Computed values

r2SCAN+D3(BJ) gives SiH in P-3m1 (-3% biaxial strain in the (0001) plane) (remark: doubtful) a hole mass (harmonic mean over directions) of 0.292 m_e.
r2SCAN predicts that K₂O in Fm3̄m, no. 225 (remark: doubtful) has a hole mass (harmonic mean over directions) of 4.211 m_e.
r2SCAN+rVV10 gives SnCl₄ in P2/c, no. 13 (remark: doubtful) a hole mass (harmonic mean over directions) of 2.019 m_e.
PBEsol predicts that SiO2 in C2/c (-1.5% uniaxial strain along [100]) (remark: doubtful) has a hole mass (harmonic mean over directions) of 2.079 m_e.
PBE predicts that MgZnSSe in P3m1 (+3% biaxial strain in the (0001) plane) has a hole mass (harmonic mean over directions) of 0.426 m_e, an energy relative to the unstrained cell of 11.90 meV/atom and a mean in-plane stress, positive in tension of 2.678 GPa.
PBE+D3(BJ) predicts that KLiH2S2 in P-4m2 (at 12 GPa) has a hole mass (harmonic mean over directions) of 1.126 m_e.
PBE gives YIn₄N₅ in I4/m, no. 87 (in the YSc₄N₅ lattice) (remark: doubtful) a hole mass (harmonic mean over directions) of 0.538 m_e.
PBEsol predicts that Al₂PAs in R3m, no. 160 (at 4 GPa) has a hole mass (harmonic mean over directions) of 0.291 m_e.